First-principles data

## Co7Fe (space group P-6m2, no. 187), (11-20) surface plane, 4.9 Å film
r2SCAN results
mean distance to the nearest neighbour: 2.362 Å
distance between the film's outermost nuclei: 3.919 Å
shortest distance between two atoms: 2.348 Å

## LiNi2P2 (space group I4/mmm, no. 139), Al-for-Li substitution, 1 in 5
r2SCAN results
substitution energy: 1.78 eV

## Ba2IrO3 (space group Immm, no. 71), (100) surface plane, 7.7 Å film
PBEsol results
work function: 3.15 eV

## TiNi12Sb3 (space group P4/mmm), Au substituting for Ni (site 2 of 5), 8.33% Au
OFR2 results
density of states within about 0.4 eV of the Fermi level: 0.771 states/eV per atom

## FeMg2Pd9 (space group P4/mmm, no. 123), neutral Fe-on-Pd antisite (site 1 of 4), 48-atom cell, from the pure elements
r2SCAN results
formation energy: -0.19 eV

## Zr3PdCu2Al3 (space group P-62m), Ag substituting for Cu, 1 in 12
r2SCAN results
lattice constant a: 6.601 Å
lattice constant c: 4.059 Å
mean distance from the doped site to its 9 nearest neighbours: 2.797 Å
change in volume per atom: 0.704 %

## Nb3Ta3W (space group Cm, no. 8)
BEEF-vdW results
remark: doubtful: it includes the strain energy of another functional's geometry
formation energy: -0.01 eV/atom

## AgCu4Sn (space group F-43m, no. 216)
r2SCAN results
lattice constant a: 6.977 Å

## K2PdF6 (potassium hexafluoropalladate(IV)) (space group P-3m1, no. 164), Cu-for-Pd substitution, 1 in 6
HSE06 results
remark: doubtful: it includes the strain energy of another functional's geometry
substitution energy: 2.32 eV

## Pb3Se3SnTe (space group Amm2, no. 38), Na-for-Pb substitution (next to 4 Se and 2 Te), 1 in 12
HSE06 results
theoretical widest gap near the Fermi level: 0.424 eV
theoretical gap between filled and empty levels: 0.000 eV

## Ba2MnO4 (space group I4/mmm, no. 139)
HSE06 results
remark: not the ground state
magnetic moment: 0.43 μB/atom

## TiClI2 (space group Ama2), Hf substituting for Ti, 1 in 8
rVV10 results
density of states within about 0.4 eV of the Fermi level: 0.789 states/eV per atom
spin polarisation near the Fermi level: 34.70 %
net spin moment of the cell: 2.639 μB
largest spin moment on one atom: 0.677 μB

## Ga8P7As (space group R3)
r2SCAN results
lattice constant a: 9.506 Å
lattice constant c: 11.64 Å

## AlGa2NP2 (space group I-4m2, no. 119), (100) surface plane, 5.5 Å film
HSE06 results
theoretical band gap: 1.04 eV

## Ag3Pt (space group I4/mmm, no. 139), (100) surface plane, 4.0 Å film
PBEsol results
surface energy: 1.36 J/m2

## Ca3N6W2, (101) surface slab, about 8 Å thick (on the ordered crystal's own axes)
HISS results
remark: doubtful: this k-mesh is coarse for a metal
electron affinity: 3.02 eV

## AuNi4Tm (space group F-43m, no. 216), Ag-for-Au substitution, 1 in 4
HSE06 results
remark: doubtful: the cells may be in different spin or electronic states, so their differences needn't come from the stated change
density of states within about 0.4 eV of the Fermi level: 0.400 states/eV per atom
spin polarisation near the Fermi level: -57.72 %
net spin moment of the cell: 14.02 μB
largest spin moment on one atom: 1.869 μB

## Cu3LiMnSe4 (space group P-43m, no. 215)
LDA results
density of states within about 0.4 eV of the Fermi level: 0.427 states/eV per atom
spin polarisation near the Fermi level: 86.81 %
largest spin moment on one atom: 2.949 μB

## CaF2-type uranium dinitride, (111) surface plane, 18.1 Å film
mTASK results
theoretical smallest direct gap: 1.287 eV

## TiBr2I (space group Ama2)
optPBE-vdW results
formation energy: -1.42 eV/atom

## AsBiLa2 (space group R-3m, no. 166), S-for-Bi substitution, 1 in 7
r²SCAN+SOC results
remark: doubtful: it includes the strain energy of another functional's geometry
substitution energy: -2.28 eV

## Y4N3 (space group I4/mmm), (100) surface, 4.9 Å film
PBEsol results
surface energy: 1.05 J/m2

## CrFe2PtZr8 (space group C222, no. 21)
PBEsol results
density: 8.063 g/cm³
mean distance to the nearest neighbour: 2.688 Å
lattice constant a: 5.592 Å
lattice constant b: 8.997 Å
lattice constant c: 8.912 Å
mean distance from Fe to its 10 nearest neighbours: 2.733 Å

## Mg4AgIn5, (110) film, about 9 Å thick, with Sn for the outermost In
HISS results
theoretical band gap: 0.00 eV